transition-state theory on HSE06-D3(BJ)//r2SCAN+rVV10 gives the reaction GeH3Cl(g) → GeH3* + Cl* (dissociative adsorption; the two halves go to facing atoms of two dimer rows) at whichever two nearby dimer atoms give the lowest path (bare Si and bare Si) on unpassivated, adsorbate-free Si(001) surface, 2×1 (2.36 nm² simulation cell) (remark: r2SCAN+rVV10 missed its lab check on barriers; a state with two lone dangling bonds may have a lower, spin-polarized form; the saddle may be that of another motion) a log k (base 10, s⁻¹) referenced to the adsorbed state, T = 400 °C of 11.1, a log k (base 10, s⁻¹) referenced to the adsorbed state, T = 600 °C of 11.3, a log k (base 10, s⁻¹) referenced to the adsorbed state, T = 800 °C of 11.4 and a log k (base 10, s⁻¹) referenced to the adsorbed state, T = 1000 °C of 11.5.